r²SCAN+rVV10 run on SiI2 (P-3m1) finished: volume = 34.1 Å³ per atom
PET-OMAD, anharmonic (SCPH), static frequency at 300 K (on a structure that the potential relaxed and DFT didn't) run on K3BiF6 (R3), temperature: 300 finished: static frequency of the lowest optical mode at Γ at 300 K by SCPH in a learned potential = 79 cm⁻¹
DFT-r2SCAN run on Si7O13 (P21) finished: energy of formation = -2.90 eV per atom
DFT-r2SCAN run on SnCuHoCl6 (R3) finished: electronic permittivity = 3.69, lowest optical vibration at Γ = 46 cm⁻¹, highest vibration at Γ, with the longitudinal shift = 290 cm⁻¹, mean frequency of the polar vibrations = 78 cm⁻¹
r²SCAN+rVV10 run on wurtzite MgSe finished: static permittivity behind the polarons = 6.7
DFT-r2SCAN run on V2Cu5NaS8 (I-4m2) finished: density = 3.37 g/cm³, energy above competing phases = 48 meV/atom, cohesive energy = 4.10 eV/atom
DFT-r2SCAN run on Ti2MgCaN4 (R-3m) (remark: without LO-TO splitting) finished: top optical phonon = 697 cm⁻¹
DFT-r2SCAN run on HfRb2F6 (Fm-3m) finished: highest vibration at Γ, without the longitudinal shift = 595 cm⁻¹
r²SCAN with independent particles and HSE06's gap, where absorption reaches 1 per μm run on BaBO2(OH) (P21/c), gap: HSE06, wavelength: 589, thickness: 500 (remark: 0.49 eV above the gap) finished: photon energy at which absorption reaches 1 per μm = 6.93 eV
DFT-r2SCAN run on Ga2O3 (P6_3/mmc) finished: net moment = 0.00 μB per atom
DFT-r2SCAN run on NaSnCl3 (R-3) finished: energy of formation = -1.49 eV per atom
DFT-r2SCAN run on ZnRbH3 (R3m) finished: density = 2.93 g/cm³, cohesive energy = 1.98 eV/atom
r²SCAN+rVV10 run on ThY3C4Cl4 (Cm) finished: volume = 20.2 Å³ per atom
r²SCAN, for the best-conducting or the mean polarisation run on ZnPt2Li2Ge2 (Pmm2) (remark: above a zero of ε1 at 2.82 eV that is too damped to count) finished: energy of the lowest plasmon for the best-conducting or the mean polarisation = 15.33 eV
DFT-PBEsol run on NaPF6 (P6_322) finished: density = 2.13 g/cm³ [experimental value: NaPF6 (Fm-3m): density = 2.369 g/cm³ (298 K)]
DFT-r2SCAN run on CdBaLi7 (Amm2) finished: calculated band gap = 0.00 eV
DFT-r2SCAN run on LaFeN2 (P4/mmm) finished: largest atomic moment = 2.28 μB, magnetisation = 0.00 T, size of the spin polarisation at Fermi level = 0.0 %, lead of parallel spins over the best other order = -212.2 meV per magnetic atom
DFT-r2SCAN run on Li2NaBrCl2 (Cmc2_1) finished: net moment = 0.00 μB per atom
DFT-r2SCAN run on ThYH6 (Pm-3) finished: density = 7.11 g/cm³, energy above competing phases = 51 meV/atom, cohesive energy = 3.60 eV/atom, states at Fermi level = 0.23 per eV per atom
r²SCAN+rVV10 run on InGaSi2Te6 (R3) finished: energy of formation = -0.24 eV per atom
r²SCAN+D3 run on BaN2 (C2/c) finished: net moment = 0.00 μB per atom
r²SCAN+rVV10 run on LuIrSn (P-62m) finished: volume = 20.0 Å³ per atom
DFT-r2SCAN run on CaLi4Sb2 (P6_3/mmc) finished: net moment = 0.00 μB per atom
crystal optics for second-harmonic generation (r²SCAN's bands, shifted to HSE06's gap) run on AlNaTe2 (I-42d), wavelength: 1550 finished: birefringence at 1550 nm = 0.003